{"compound": "FrRbO4", "space_group": "C2/m", "system": "(010)-oriented surface, film thickness 8.5 Å", "method": "MS0", "vacuum work function [eV]": 3.66}
{"compound": "Ru4Ir4Co", "system": "(100)-cut slab, roughly 8 angstroms thick, using the ordered phase's crystallographic axes, outermost iridium atoms replaced by copper", "method": "PBEsol", "vacuum work function [eV]": 4.57}
{"compound": "La2Cu2O5", "space_group": "Pbam", "system": "(100) surface, 10.8 Å film", "method": "r2SCAN", "vacuum work function [eV]": 3.37}
{"compound": "NbRh", "space_group": "Pmma", "system": "(100)-oriented surface, film thickness 6.8 Å", "method": "PBEsol", "vacuum work function [eV]": 4.66}
{"compound": "AgSnMnTe3", "system": "(001)-cut slab, roughly 9 angstroms thick, using the ordered phase's crystallographic axes, outermost tellurium atoms replaced by selenium", "method": "HSE06", "vacuum work function [eV]": 5.15}
{"compound": "PdNiCu2", "space_group": "R-3m", "system": "(11-20)-oriented surface, film thickness 7.8 Å", "method": "PBEsol", "vacuum work function [eV]": 4.69}
{"compound": "CsRbTlBi", "space_group": "Imm2", "system": "(010)-oriented surface, film thickness 15.7 Å", "method": "GAM", "vacuum work function [eV]": 2.33}
{"compound": "CuInSn", "space_group": "F-43m", "system": "(110)-oriented surface, film thickness 8.9 Å", "method": "r2SCAN", "remark": "doubtful", "vacuum work function [eV]": 4.35}
{"compound": "CoPtNi3Al3", "space_group": "P4mm", "system": "(110)-oriented surface, film thickness 4.0 Å", "method": "r2SCAN+rVV10", "vacuum work function [eV]": 4.91}
{"compound": "Ba4CuZn", "space_group": "P4/mmm", "system": "(101)-oriented surface, film thickness 11.5 Å", "method": "mBEEF", "vacuum work function [eV]": 2.45}
{"compound": "Pd3AuSn6", "space_group": "R-3m", "system": "(11-20)-oriented surface, film thickness 4.4 Å", "method": "rev-vdW-DF2", "vacuum work function [eV]": 4.47}
{"compound": "YZr5In6", "space_group": "Immm", "system": "(001)-oriented surface, film thickness 20.0 Å", "method": "r2SCAN+D3(BJ)-ATM", "vacuum work function [eV]": 3.92}
{"compound": "Ru2Rh2NiAl5", "system": "(110)-cut slab, around 8 angstroms thick, outermost ruthenium swapped out for platinum", "method": "HSE06", "vacuum work function [eV]": 4.94}
{"compound": "CaZnSn", "space_group": "P6_3mc", "system": "(10-10)-oriented surface, film thickness 8.0 Å", "method": "HSE06", "vacuum work function [eV]": 4.03}
{"compound": "RhPt2", "space_group": "I4_1/amd", "system": "(001)-oriented surface, film thickness 11.6 Å", "method": "PBEsol", "vacuum work function [eV]": 5.54}
{"compound": "Hf2Ti2N3", "space_group": "C2/m", "system": "(001)-oriented surface, film thickness 15.2 Å", "method": "r2SCAN", "vacuum work function [eV]": 3.47}